Calculated properties

At the PBE+D3(BJ) level, ZnSiN2 (R3m) shows a CBM effective mass of 0.26 mₑ.

At the revPBE level, MgLi2Si2O6 (R-3) (under 12 GPa) shows a CBM effective mass of 0.54 mₑ.

At the LAK level, TiGeO4 (Pnc2) (on the lattice of SnGeO4) shows a CBM effective mass of 1.34 mₑ.

According to PBE, Al2In2S5O (C2) has a CBM effective mass of 0.15 mₑ.

According to LDA, defect chalcopyrite zinc gallium selenide has a CBM effective mass of 0.12 mₑ.

According to PBE, Y2ScInN4 (P2/m) (-1.6% biaxial strain in the (001) plane) has a CBM effective mass of 0.27 mₑ.

In the lab, SiC (F-43m) shows an electron mass of 0.32 m_e (3C, conductivity). According to GLLB-SC, 3C-silicon carbide (F-43m) has a CBM effective mass of 0.30 mₑ.

According to GLLB-SC, ZnCd5Se6 (R3) has a CBM effective mass of 0.10 mₑ.

According to LDA, MoWSe2Te2 (P-6m2) (-0.75% isotropic strain within the (0001) plane) has a CBM effective mass of 0.68 mₑ.

At the mBJ level, ZrHfGe2O8 (P2) (remark: doubtful) shows a CBM effective mass of 1.38 mₑ.

According to PBEsol, GaScMgO4 (R3m) has a CBM effective mass of 0.41 mₑ.

At the r2SCAN level, SnTiPb2O6 (Pmm2) (applied [010]–[001] shear of +5.4%) shows a CBM effective mass of 0.61 mₑ.

At the mBJ level, GaBN2 (R3m) shows a CBM effective mass of 0.49 mₑ.

According to PBE+D3, LiSiNO (Pca21) (-3.6% uniaxial strain along [010]) has a CBM effective mass of 0.49 mₑ.

According to rVV10, AlBN2 (Pmm2) (under 6 GPa) has a CBM effective mass of 0.48 mₑ.

At the r2SCAN+rVV10 level, a sheet of Ge2SeTe (+1% biaxial strain in its plane) shows a CBM effective mass of 0.14 mₑ.

According to r2SCAN+D4, KMgSb (P4/nmm) (-1.5% biaxial strain in the (110) plane) has a CBM effective mass of 0.29 mₑ.

At the LDA level, LiInO2 (lithium indium oxide) (R-3m) shows a CBM effective mass of 0.34 mₑ.

At the r2SCAN level, ZrTi2Ba3O9 (Cmmm) shows a CBM effective mass of 0.69 mₑ.

At the LDA level, Pb2ZrTiO6 (Pmm2) (+1.5% biaxial strain in the (001) plane) (remark: doubtful: the cells may differ in a second way, such as a distortion that only some of them made, so their differences needn't come from the stated change) shows a CBM effective mass of 0.32 mₑ.

According to WC, a freestanding sheet of GeTe (germanium telluride) (remark: doubtful) has a CBM effective mass of 0.11 mₑ.

When unstrained GaP (F-43m) is measured, the electron mass is 0.254 m_e. At the PBEsol level, 3C-gallium phosphide (applied [110]–[001] shear of +1.5%) (remark: doubtful) shows a CBM effective mass of 0.32 mₑ.

At the PBEsol level, GaAlO3 (R-3) (+1.5% isotropic strain within the (0001) plane) shows a CBM effective mass of 0.31 mₑ.

According to LDA, Sc2MgO4 (R3m) has a CBM effective mass of 0.81 mₑ.

According to optB86b-vdW, AlInCdO4 (Imma) (+3% isotropic strain within the (001) plane) has a CBM effective mass of 0.21 mₑ.

Measurements on SnSe2 (P-3m1) find an electron mass of 0.4 m_e (single crystal, effective mass, n-type, uncertainty 0.2). According to r2SCAN+D3(BJ), 1T-tin diselenide (applied [1-100]–[0001] shear of +5.4%) (remark: doubtful) has a CBM effective mass of 0.33 mₑ.

As measured, Si3N4 (amorphous) has an electron mass of 0.5 m_e (film, approximate value). At the PBE level, β-silicon nitride (P6_3/m) (+1.5% biaxial strain in (0001), no Poisson relaxation) shows a CBM effective mass of 0.74 mₑ.

At the RPBE level, NaSbF6 (sodium hexafluoroantimonate) (Fm-3m) shows a CBM effective mass of 0.97 mₑ.

At the PBE level, SnHfCa2O6 (P4/mmm) shows a CBM effective mass of 0.31 mₑ.

At the PBEsol level, pyrochlore Mn2Y2O7 (-1.5% isotropic strain within the (001) plane) shows a CBM effective mass of 0.67 mₑ.

According to PBE+D3, InAlN2 (R3m) (-0.8% uniaxial strain along [0001]) has a CBM effective mass of 0.12 mₑ.

According to LDA, Mo2SSe3 (P-3m1) (+1.5% biaxial strain in the (0001) plane, other dimensions held) has a CBM effective mass of 0.65 mₑ.